First-principles data

triclinic Pb7S2Se3Te2 (P-1, No. 2), Cl_Se defect (site 1 of 2), 1 in 6 | BLYP | calculated widest DOS gap near the Fermi level E_F: 0.541 eV | calculated energy of the lowest unoccupied state relative to the highest occupied state: 0.000 eV